At the r2SCAN+rVV10 level, a free-standing (010) film of 4 cation layers cut from polar orthorhombic (Pca21) HfO2 (polar axis c, in-plane lattice relaxed, with areas as cut, bare) (remark: not checked against measurements) shows a mean interplanar spacing of cation planes 1 and 2 over both film surfaces, indexed from each surface inwards of 2.236 Å and a mean interplanar spacing of cation planes 2 and 3 over both film surfaces, indexed from each surface inwards of 2.694 Å.

According to r2SCAN+rVV10, an isolated slab with 5 metal-atom layers built from bulk P21/c Hf0.5Zr0.5O2 in the (-111) orientation (Hf and Zr in alternate planes, with 4 × (O added as a peroxide) on each face per 44 Å² cell) (remark: not checked against measurements) has an interlayer separation Δz between cation planes 1 and 2 (plane 1 on the higher-vacuum-level side) of 3.162 Å, an interlayer separation Δz between cation planes 2 and 3 (plane 1 on the higher-vacuum-level side) of 3.140 Å, an interlayer separation Δz between cation planes 3 and 4 (plane 1 on the higher-vacuum-level side) of 3.140 Å and an interlayer separation Δz between cation planes 4 and 5 (plane 1 on the higher-vacuum-level side) of 3.168 Å.

According to r2SCAN+rVV10, a free-standing (111) film of 3 cation layers cut from polar orthorhombic (Pca21) ZrO2 (polar axis c, with 1 × (OH⁻ added on the positive face and H⁺ added on the negative face) per 46 Å² cell) (remark: not checked against measurements) has a cation interlayer distance d_1,2, counted from the positive polar face of 2.982 Å and a cation interlayer distance d_2,3, counted from the positive polar face of 2.948 Å.